First-principles data

rev-vdW-DF2 run on ZrF(ads) → Zr(ads) + F(ads) on Si-terminated ZrSi₂(021) in the c < a < b axis setting finished: Zr-F distance in the transition state (breaking bond) = 2.95 Å, magnitude of the transition state's imaginary frequency (rigid slab) = 92 cm-1, net Bader charge on the adsorbate in the transition state = 0.13 e, zero-point correction to the forward barrier = -0.01 eV